orthorhombic KTcAuH9 [Imm2] was studied in DFT (r2SCAN), where its crystallographic density Dx equals 3.91 g/cm³, its energy relative to competing phases equals 77 meV per atom and its E_coh equals 2.70 eV atom⁻¹.
Within DFT (r2SCAN), tetragonal Ti2W3Ru3 [P4/mmm] is found to have a crystallographic density Dx of 13.20 g/cm³, an energy relative to competing phases of 109 meV per atom, an E_coh of 6.84 eV atom⁻¹ and a DOS at the Fermi level of 0.64 per eV per atom.
orthorhombic CsAgB2Se4 [Ima2] was studied in r2SCAN+rVV10, where its crystallographic density Dx equals 4.20 g/cm³, its energy relative to competing phases equals 124 meV per atom and its E_coh equals 3.81 eV atom⁻¹.
trigonal MgCl2 [P-3m1] was studied in DFT (PBE), where its crystallographic density Dx equals 1.99 g/cm³ and its E_coh equals 3.36 eV atom⁻¹. In the lab, MgCl2 (R-3m) shows a density of 2.316 g/cm³ (293 K) and a cohesive energy of 3.54 eV per atom (heats of formation).
Within r2SCAN+rVV10, KLi(NO3)2 [R-3] is found to have a crystallographic density Dx of 2.33 g/cm³, an energy relative to competing phases of 21 meV per atom and an E_coh of 4.00 eV atom⁻¹.
TaI5 [P-1] was studied in rev-vdW-DF2, where its crystallographic density Dx equals 5.88 g/cm³ and its energy relative to competing phases equals -75 meV per atom. As measured, TaI5 (hexagonal) has a density of 5.8 g/cm³ (298 K).
Within r2SCAN+U, tetragonal BaLaFeO4 [I4mm] is found to have a crystallographic density Dx of 6.50 g/cm³ and an energy relative to competing phases of 27 meV per atom.
Within r2SCAN+U+rVV10, monoclinic FeCrBr4 [Pc] is found to have a crystallographic density Dx of 4.57 g/cm³ and an energy relative to competing phases of 7 meV per atom.